[HSE] Br12 Mn5 Pb1 in C2/m, #12: calculated energy band gap = 4.05 eV
[r²SCAN] F7 Pb1 Yb1 in P21, #4: calculated energy band gap = 1.15 eV
[HSE] Na2 S3 U1 in C2/m, #12: calculated energy band gap = 2.39 eV
[HSE] K1 S3 U1 in Pm-3m, #221: calculated energy band gap = 1.60 eV
[HSE] Au5 Bi1 in Cmmm, #65: calculated energy band gap = 0.00 eV
[HSE] Mn2 Np1 Se6 Tl3 in C2/m, #12: calculated energy band gap = 0.00 eV
[r²SCAN] Mn3 Si1 Ti2 in P63/mmc, #194: calculated energy band gap = 0.00 eV
[HSE] Ge1 Li1 Rh1 Zr1 in F-43m, #216: calculated energy band gap = 2.08 eV
[HSE] RaSrGa4O8 in Imm2: calculated energy band gap = 4.83 eV
[HSE] Ba1 Cd1 Ge1 in P63/mmc, #194: calculated energy band gap = 0.00 eV
[r²SCAN] Sn1 Y12 Zn6 in Im-3, #204: calculated energy band gap = 0.00 eV
[r²SCAN] Cu1 Ga3 Y2 in Pmm2, #25: calculated energy band gap = 0.00 eV
[r2SCAN+U] B4 Mn3 O12 Y1 in R3, #146: calculated energy band gap = 0.97 eV
[HSE] SrPbGeS4 in P21/m: calculated energy band gap = 2.63 eV
[r2SCAN+rVV10] Cs4 Sc1 Te8 Y3 in R-3m, #166: calculated energy band gap = 1.39 eV
[r²SCAN] Co1 Ni2 Zn1 in P4/mmm, #123: calculated energy band gap = 0.00 eV
[HSE] Sc2 Se3 in R-3c, #167: calculated energy band gap = 2.01 eV [observed: Sc2 Se3 (Fddd): band gap 2.13 eV]
[r²SCAN] Cu6 Ge1 Zn8 in R-3, #148: calculated energy band gap = 0.00 eV
[r2SCAN+rVV10] NaClO2·3H2O in P-1, #2: calculated energy band gap = 3.49 eV
[HSE] Sc3 Se8 Tl4 U1 in R-3m, #166: calculated energy band gap = 0.76 eV
[r²SCAN] Co1 Sb1 Sc1 in P-62m, #189: calculated energy band gap = 0.00 eV
[r²SCAN] Dy1 Zn3 in Pnma, #62 (remark: 4f levels left out): calculated energy band gap = 0.00 eV
[HSE] Cl10 Cs4 O1 Ru2 in Pbca, #61: calculated energy band gap = 1.66 eV
[HSE] BaTiTe3 in P63/mmc: calculated energy band gap = 0.00 eV